Calculated properties

Sc₄Pt₂Au (space group R3̄m) by r2SCAN -> Fermi-level density of states g(EF) in the presence of SOC 0.69 per eV per atom
MnAu14Al (space group P4/mmm) by r2SCAN -> Fermi-level density of states g(EF) in the presence of SOC 0.32 per eV per atom
CaScSb (space group I4/mmm) by r²SCAN+rVV10 -> Fermi-level density of states g(EF) in the presence of SOC 0.49 per eV per atom
ordered LaAu₂Sn₁.₅Ge₀.₅ (space group P4̄m2) by r2SCAN -> Fermi-level density of states g(EF) in the presence of SOC 0.37 per eV per atom
Zr₆NiBi₂ (space group P6̄2m) by r2SCAN -> Fermi-level density of states g(EF) in the presence of SOC 0.73 per eV per atom
Fe₄RhIr (space group C2/m) by r2SCAN -> Fermi-level density of states g(EF) in the presence of SOC 0.51 per eV per atom, cohesive energy with SOC 5.19 eV atom⁻¹
Ti2NbIr (space group P42/mmc) by r2SCAN -> Fermi-level density of states g(EF) in the presence of SOC 0.73 per eV per atom, cohesive energy with SOC 6.11 eV atom⁻¹
Y₄InSnN (space group Cmcm) by r2SCAN -> Fermi-level density of states g(EF) in the presence of SOC 0.10 per eV per atom
HfTiZnIn (space group P4mm) by r2SCAN -> Fermi-level density of states g(EF) in the presence of SOC 0.50 per eV per atom
La₂Pt₃ZnP₄ (space group P4̄m2) by r2SCAN -> Fermi-level density of states g(EF) in the presence of SOC 0.20 per eV per atom, cohesive energy with SOC 4.87 eV atom⁻¹
CaHf2ZrN4 (space group Imma) by r2SCAN -> Fermi-level density of states g(EF) in the presence of SOC 0.20 per eV per atom, cohesive energy with SOC 6.72 eV atom⁻¹
Ba8Pd2PtIn (space group P2/m) by r2SCAN -> Fermi-level density of states g(EF) in the presence of SOC 0.59 per eV per atom